First-principles data

According to r²SCAN, GeSc2S4 in F222, orthorhombic has a lattice constant a of 7.422 Å, a unit cell dimension b of 7.424 Å, a c-axis length of 10.48 Å, a ρ_calc of 3.346 g/cm3 and a mean nearest-neighbor separation of 2.556 Å.